Calculated properties

crystal & symmetry & method & remark & result \\
\hline
Co2SiGe & P21 & DFT (PBE) & - & density 7.787 g/cm³; mean distance to the nearest neighbour 2.339 Å; lattice constant a 4.528 Å; lattice constant b 4.530 Å; lattice constant c 4.544 Å; β of the conventional cell 90.62 ° \\
Al$_{4}$As$_{3}$P & No. 215 & DFT (PBEsol) & - & density 3.393 g/cm³; mean distance to the nearest neighbour 2.414 Å; lattice constant a 5.625 Å; mean distance from P to its 4 nearest neighbours 2.392 Å; mean distance from As to its 4 nearest neighbours 2.451 Å \\
Sc$_{3}$InN$_{4}$ & No. 221 & r2SCAN meta-GGA & - & density 5.414 g/cm³; mean distance to the nearest neighbour 2.272 Å; lattice constant a 4.543 Å; mean distance from Sc to its 6 nearest neighbours 2.272 Å; mean distance from In to its 6 nearest neighbours 2.272 Å \\
Sc$_{6}$Al$_{3}$GaN$_{10}$ & No. 38 & r2SCAN meta-GGA & - & density 4.474 g/cm³; mean distance to the nearest neighbour 2.113 Å; lattice constant a 4.377 Å; lattice constant b 4.377 Å; lattice constant c 21.72 Å; mean distance from Ga to its 6 nearest neighbours 2.194 Å \\
Zr$_{2}$TiSiO$_{8}$ & No. 119 & DFT (PBE) & - & density 4.499 g/cm³; mean distance to the nearest neighbour 1.797 Å; lattice constant a 6.769 Å; lattice constant c 6.225 Å; mean distance from Zr to its 4 nearest neighbours 2.151 Å \\
GeHf2O6 & C222 & DFT (PBE) & - & density 4.327 g/cm³; mean distance to the nearest neighbour 1.844 Å; lattice constant a 6.063 Å; lattice constant b 10.16 Å; lattice constant c 6.550 Å; mean distance from Hf to its 4 nearest neighbours 1.953 Å \\
TaNb3 & Fm-3m & DFT (PBEsol) & - & density 10.87 g/cm³; mean distance to the nearest neighbour 2.836 Å; lattice constant a 6.549 Å; mean distance from Nb to its 8 nearest neighbours 2.836 Å; mean distance from Ta to its 8 nearest neighbours 2.836 Å \\
Ga$_{4}$Al$_{2}$SbAs$_{5}$ & No. 8 & DFT (PBEsol) & - & density 4.836 g/cm³; mean distance to the nearest neighbour 2.467 Å; lattice constant a 17.66 Å; lattice constant b 4.070 Å; lattice constant c 8.142 Å; β of the conventional cell 103.3 ° \\
K$_{4}$MgNi$_{3}$F$_{12}$ & No. 229 & r2SCAN meta-GGA & not the ground state & density 3.804 g/cm³; mean distance to the nearest neighbour 2.158 Å; lattice constant a 7.992 Å; mean distance from Ni to its 6 nearest neighbours 2.003 Å; mean distance from Mg to its 6 nearest neighbours 1.983 Å \\
ScInAlGaO6 & R3 & DFT (PBEsol) & - & density 5.527 g/cm³; mean distance to the nearest neighbour 1.953 Å; lattice constant a 5.127 Å; lattice constant c 13.95 Å; mean distance from Ga to its 6 nearest neighbours 2.014 Å; mean distance from Al to its 6 nearest neighbours 1.934 Å \\
Si$_{2}$GeO$_{6}$ & No. 21 & DFT (PBE) & - & density 2.785 g/cm³; mean distance to the nearest neighbour 1.637 Å; lattice constant a 5.167 Å; lattice constant b 9.103 Å; lattice constant c 5.700 Å; mean distance from Si to its 4 nearest neighbours 1.624 Å \\
Sr$_{2}$TiSnO$_{6}$ & No. 99 & DFT-LDA & - & density 5.924 g/cm³; mean distance to the nearest neighbour 2.071 Å; lattice constant a 5.552 Å; lattice constant c 3.981 Å; mean distance from Sr to its 12 nearest neighbours 2.791 Å \\
SnCN$_{2}$H$_{5}$Br$_{3}$ & No. 38 & DFT-LDA & - & density 3.429 g/cm³; mean distance to the nearest neighbour 1.607 Å; lattice constant a 5.959 Å; lattice constant b 7.862 Å; lattice constant c 8.342 Å; mean distance from Br to its 5 nearest neighbours 2.835 Å \\
HfGeTi$_{2}$O$_{8}$ & No. 119 & DFT (PBEsol) & - & density 5.703 g/cm³; mean distance to the nearest neighbour 1.833 Å; lattice constant a 6.517 Å; lattice constant c 6.511 Å; mean distance from Ti to its 4 nearest neighbours 1.807 Å \\
LiGaSi & F-43m & DFT (PBEsol) & - & density 3.454 g/cm³ \\
YScGaAlN$_{4}$ & No. 10 & DFT (PBE) & - & density 5.091 g/cm³; mean distance to the nearest neighbour 2.086 Å; lattice constant a 5.538 Å; lattice constant b 3.181 Å; lattice constant c 5.547 Å; β of the conventional cell 106.9 ° \\
Ca$_{3}$Ag & No. 221 & DFT (PBE) & - & density 2.919 g/cm³; mean distance to the nearest neighbour 3.580 Å; lattice constant a 5.062 Å; mean distance from Ca to its 12 nearest neighbours 3.580 Å; mean distance from Ag to its 12 nearest neighbours 3.580 Å \\
Na$_{4}$SiGeO$_{6}$ & No. 8 & DFT (PBE) & - & density 2.881 g/cm³; mean distance to the nearest neighbour 1.896 Å; lattice constant a 6.235 Å; lattice constant b 10.79 Å; lattice constant c 4.945 Å; β of the conventional cell 90.12 ° \\
NaLi$_{3}$Cu$_{4}$O$_{4}$ & No. 44 & DFT (PBEsol) & - & density 4.065 g/cm³; mean distance to the nearest neighbour 1.889 Å; lattice constant a 4.241 Å; lattice constant b 8.457 Å; lattice constant c 8.246 Å; mean distance from Li to its 4 nearest neighbours 2.078 Å \\
LiFe$_{6}$Si$_{3}$Ge & No. 160 & DFT (PBEsol) & - & density 6.412 g/cm³; mean distance to the nearest neighbour 2.386 Å; lattice constant a 4.872 Å; lattice constant c 18.86 Å; mean distance from Ge to its 6 nearest neighbours 2.421 Å; mean distance from Si to its 6 nearest neighbours 2.416 Å \\
AlGa$_{3}$SbAs$_{3}$ & No. 160 & r2SCAN meta-GGA & - & density 4.979 g/cm³; mean distance to the nearest neighbour 2.492 Å; lattice constant a 8.190 Å; lattice constant c 10.04 Å; mean distance from Al to its 4 nearest neighbours 2.507 Å; mean distance from Ga to its 4 nearest neighbours 2.510 Å \\
BaSrMn$_{2}$O$_{6}$ & No. 187 & DFT (PBEsol) & not the ground state & density 5.546 g/cm³; mean distance to the nearest neighbour 2.074 Å; lattice constant a 5.550 Å; lattice constant c 4.836 Å; mean distance from Ba to its 12 nearest neighbours 2.880 Å; mean distance from Sr to its 12 nearest neighbours 2.878 Å \\
Sn$_{3}$Ge$_{6}$Se$_{2}$S$_{4}$Te$_{3}$ & No. 8 & DFT (PBE) & - & density 5.226 g/cm³; mean distance to the nearest neighbour 2.701 Å; lattice constant a 7.092 Å; lattice constant b 12.28 Å; lattice constant c 10.66 Å; β of the conventional cell 90.24 ° \\
Cu$_{5}$Au$_{4}$Zn$_{3}$ & No. 150 & DFT (PBE) & - & density 12.24 g/cm³; mean distance to the nearest neighbour 2.676 Å; lattice constant a 4.849 Å; lattice constant c 8.670 Å; mean distance from Cu to its 12 nearest neighbours 2.741 Å; mean distance from Au to its 12 nearest neighbours 2.755 Å \\